Simulation summary

LAK ΔSCF on r²SCAN geometries predicts that the O atom (of those within 4 Å) whose 1s level changes most at an O vacancy (charge 0) in amorphous Ga-Zn-O with Ga:Zn = 1:1 (remark: not checked against measurements; a learned potential made the glass; some sites include a lasting rearrangement of the glass) has an O 1s BE shift vs. the defect-free film's O mean (average of 32 sites) of -0.10 eV, an O 1s BE shift vs. the defect-free film's O mean (lowest of 32 sites) of -1.14 eV, a shift in O 1s core-electron binding energy (ΔCEBE) from the O average of the film without defects, maximum of 32 sites of 0.72 eV, a 1σ spread of the O 1s core-level binding-energy shift over 32 sites of 0.45 eV, a mean core-level binding-energy shift ΔE_B of O 1s (10 sites bonded to 2 Ga and 1 Zn, zero at the O average of the defect-free film) of 0.00 eV and a mean core-level binding-energy shift ΔE_B of O 1s (6 sites bonded to 2 Ga and 2 Zn, zero at the O average of the defect-free film) of 0.21 eV.
LAK ΔSCF on r²SCAN geometries gives an O atom (bonded to 1 Hf at 1.98 Å and 1 Zr at 1.99 Å with an angle of 153°; 2.8 Å from the defect's centre; 4.2 Å into the orthorhombic Hf0.5Zr0.5O2 from the electrode's outer plane that the polarization points away from) at N on O's site (1.8 Å into the orthorhombic Hf0.5Zr0.5O2 from the electrode's outer plane that the polarization points away from) in a stack of orthorhombic Hf0.5Zr0.5O2 between W(001) electrodes (remark: atoms' shifts narrowly missed their lab check; one small model of the interface) a ΔE_B(O 1s) relative to the same atom in the defect-free system of 0.35 eV.
LAK ΔSCF on r²SCAN geometries predicts that an O atom (neighbours In at 2.11 Å (which has 6 O), In at 2.13 Å (6 O), In at 2.20 Å (5 O), In at 2.35 Å (6 O); 2.3 Å from the defect) at an O vacancy (charge +2; the missing O was bonded to 4 In; nearest metals In at 2.1 Å, In at 2.3 Å, In at 2.6 Å, In at 2.7 Å and In at 3.3 Å) in In2O3 (amorphous) (remark: not checked against measurements; a learned potential made the glass; without the cell's charged background, about 0.2 eV higher per unit of positive charge) has an oxygen 1s core-level binding energy minus its mean value in the film without defects of 0.35 eV.
HSE06 ΔSCF gives an O atom (bonded to 3 Al at 1.72 to 1.91 Å; 4.0 Å from the defect's centre; 3.4 Å into the amorphous Al2O3 from the interface at the N face (000-1) of GaN) at interstitial H (charge -1; 5.2 Å into the amorphous Al2O3 from the interface at the Ga face (0001) of GaN) in a stack of Al2O3-covered GaN(0001) (remark: atoms' shifts narrowly missed their lab check; one small model of the interface; the glass has partly ordered; atoms move off their sites) a ΔE_B(O 1s) relative to the same atom in the defect-free system of -1.32 eV.
PBEsol ΔSCF on r²SCAN+rVV10 geometries gives an O atom (in O4Ru; bonded to Ru) of reacted RuO4 (split into O3Ru (on Ga and N) and O (on Ga)) on clean (10-10) surface of GaN (adsorption density 1.01 nm⁻²) (remark: not checked against measurements; other products may be lower; less sure, as electrons probably drifted into a level that the hole pulls down) an O 1s binding energy shift relative to O bonded to Ru in gas-phase RuO4 of -3.96 eV.
PBEsol ΔSCF on HSE06 geometries gives an O atom (bonded to 3 Al at 1.81 to 1.98 Å; 4.8 Å from the defect's centre; 1.0 Å into the amorphous Al2O3 from the interface) at an O vacancy (charge 0; 2.0 Å into the amorphous Al2O3 from the interface) in a stack of amorphous Al2O3 on amorphous InGaZnO4 (remark: atoms' shifts narrowly missed their lab check; one small model of the interface; includes a wider rearrangement of the stack) a ΔBE(O 1s) vs. the interior mean of defect-free amorphous Al2O3 of 0.52 eV, an initial-state (IS) core-level shift ΔE_IS of O 1s, with the mean binding energy inside the defect-free amorphous Al2O3 taken as zero of 0.76 eV and a core-hole screening part of the oxygen 1s XPS peak shift from the mean position inside the defect-free amorphous Al2O3 layer of -0.24 eV.
r²SCAN ΔSCF on HSE06 geometries predicts that an O atom (bonded to 2 Si at 1.62 to 1.63 Å with an angle of 139°; 3.2 Å from the defect's centre; 3.5 Å into the amorphous SiO2 from the other interface) at interstitial C (charge -1; spin moment 1 μB; 4.5 Å into the amorphous SiO2 from the interface) in a stack of SiO2 on (11-20)-oriented SiC (4H polytype) (remark: atoms' shifts narrowly missed their lab check; one small model of the interface; the mean of any spin-split line) has a ΔE_B(O 1s) relative to the same atom in the defect-free system of -0.32 eV.
HSE06 ΔSCF on r²SCAN+rVV10 geometries predicts that an O atom (bonded to 2 Si of the surface) of reacted N2O (split into N2 (with no bond to the surface) and O (on Si)) on Si0.5Ge0.5(100), with OH on each dimer's Si and H on its Ge, on alternate sides of the row (coverage 0.82 per nm²) (remark: not checked against measurements; one random arrangement of the alloy; other products may be lower) has an O 1s binding energy shift relative to O bonded to N in gas-phase N2O of -6.11 eV.
PBEsol ΔSCF on HSE06+D3(BJ) geometries predicts that an O atom (bonded to 2 H at 1.00 to 1.01 Å and 1 Al at 1.99 Å; 2.3 Å from the defect's centre; 1.0 Å into the amorphous Al2O3 from the interface) at an O dangling bond (backed by one Al) (charge -1; 1.4 Å into the amorphous Al2O3 from the interface) in a stack of amorphous Al2O3 on monolayer WSe2 (remark: atoms' shifts narrowly missed their lab check; one small model of the interface; includes a wider rearrangement of the stack; a bond of the stack has broken) has a ΔBE(O 1s) vs. the interior mean of defect-free amorphous Al2O3 of 0.43 eV, an initial-state (IS) core-level shift ΔE_IS of O 1s, with the mean binding energy inside the defect-free amorphous Al2O3 taken as zero of 0.32 eV and a core-hole screening part of the oxygen 1s XPS peak shift from the mean position inside the defect-free amorphous Al2O3 layer of 0.11 eV.
HSE06 ΔSCF on r²SCAN geometries gives an O atom (of a hydroxyl; neighbours In at 2.23 Å (which has 6 O), In at 2.26 Å (5 O), In at 2.28 Å (5 O); H at 0.984 Å; 0.98 Å from the defect) at interstitial H (charge +1; as a hydroxyl; nearest metals In at 2.4 Å, In at 2.6 Å, Zn at 2.8 Å, In at 2.8 Å and In at 2.8 Å) in amorphous In-Zn-O with In:Zn = 5:1 (remark: a learned potential made the glass; without the cell's charged background, about 0.2 eV higher per unit of positive charge) an oxygen 1s core-level binding energy minus its mean value in the film without defects of 1.97 eV.
LAK ΔSCF on r²SCAN geometries gives an O atom (bonded to 3 Hf at 1.98 to 2.45 Å; 2.7 Å from the defect's centre; 2.6 Å into the amorphous HfO2 from the electrode's outer plane) at a Ti vacancy (in the electrode's outer plane against the amorphous HfO2) in a stack of HfO2/SiO2 (both amorphous) between (001)-oriented TiN electrodes with O added at an areal density of 1.7 nm⁻² (remark: atoms' shifts narrowly missed their lab check; one small model of the interface; the stack has a lower, rebuilt form; the shift's zero is unsure by a few tenths of an eV) an O 1s binding energy shift with respect to the average in defect-free amorphous HfO2 at 3–5.5 Å from the metal of -0.94 eV.
r²SCAN ΔSCF on HSE06 geometries predicts that an O atom (bonded to 1 H at 1.03 Å and 3 Ga at 1.92 to 2.17 Å; bonded to the added H; 5.6 Å into the β-Ga2O3 from the interface) at an O vacancy with added 2 H (charge +4; 2.5 Å into the β-Ga2O3 from the interface) in a stack of amorphous Al2O3 film on a β-Ga2O3(-201) substrate (remark: atoms' shifts narrowly missed their lab check; one small model of the interface; the glass has partly ordered; includes a wider rearrangement of the stack; atoms move off their sites; the passivant doesn't stay bonded at the defect) has an O 1s binding-energy shift (ΔE_B) with respect to the average line in the β-Ga2O3 without the defect of 2.83 eV.
HSE06 ΔSCF on r²SCAN geometries gives an O atom (of a hydroxyl; neighbours Zn at 1.97 Å (which has 4 O), Zn at 2.02 Å (4 O), Zn at 2.14 Å (4 O); H at 0.969 Å; 0.97 Å from the defect) at interstitial H (charge -1; as a hydroxyl; nearest metals Zn at 2.5 Å, Zn at 2.6 Å, Zn at 2.7 Å, Zn at 2.8 Å and Zn at 2.9 Å) in amorphous In-Zn-O with In:Zn = 1:2 (remark: a learned potential made the glass; it may ionize in a larger cell; metals trap two of the electrons, and in HSE06 such forms are almost never as stable as charge +1; includes a lasting rearrangement of the glass; without the cell's charged background, about 0.2 eV higher per unit of positive charge) an oxygen 1s core-level binding energy minus its mean value in the film without defects of 1.71 eV.
r²SCAN ΔSCF on HSE06 geometries predicts that an O atom (bonded to 2 Si at 1.66 to 1.67 Å with an angle of 164°; 2.7 Å from the defect's centre; 2.8 Å into the amorphous SiO2 from the Si0.75Ge0.25/SiO2 interface at the channel's lower face) at interstitial H (charge +1; 2.8 Å into the amorphous SiO2 from the SiO2/HfO2 interface nearest the channel's lower face) in a stack of HfO2/SiO2 on strained Si0.75Ge0.25(001) lattice-matched in plane to Si (remark: atoms' shifts narrowly missed their lab check; one small model of the interface; the alloy is an ordered stand-in) has a ΔE_B(O 1s) relative to the same atom in the defect-free system of 0.42 eV.
r²SCAN ΔSCF predicts that O-site C neighboring Hf-site Sc (C_O–Sc_Hf) in ordered Hf0.5Zr0.5O2 (Pc, no. 7) (polar orthorhombic phase, Hf and Zr in alternate (001) planes, charge -1, on the O site with 2 Hf at 2.04 to 2.13 Å and 1 Zr at 2.17 Å, atom: O with 1 C at 1.53 Å, 1 Sc at 2.07 Å, 1 Zr at 2.11 Å and 1 Hf at 2.77 Å, 1.5 Å from the defect) (remark: such values missed their lab check) has an O 1s binding energy shift with respect to the corresponding site in the pristine bulk of 0.96 eV, an O 1s core-level binding energy shift relative to the average over O sites in the perfect crystal of 0.74 eV, an initial-state contribution to the O 1s core-level shift relative to the same site in the perfect crystal of 1.09 eV and a core-hole screening component of the oxygen 1s XPS chemical shift vs. the same crystallographic site in the defect-free crystal of -0.13 eV.
HSE06 ΔSCF on r²SCAN geometries predicts that an O atom (neighbours Ga at 1.82 Å (which has 4 O), Zn at 1.95 Å (4 O), Ga at 1.98 Å (5 O)) in amorphous InGaZnO_x (In/Ga/Zn molar ratio 3/2/1) (quenched sample no. 6, free of defects) (remark: not checked against measurements; a learned potential made the glass) has an oxygen 1s core-level binding energy minus its mean value in the film without defects of 0.15 eV.